Computed values

low-density amorphous InGaZnO4 (5.24 g/cm³), O atom (bonded to 3 In and 1 Zn at 2.08 to 2.37 Å), pristine, quenched model 5 by HSE06 on r²SCAN geometries (remark: such values missed their lab check; a learned potential made the glass) → ¹⁷O quadrupolar coupling constant C_Q 4.22 MHz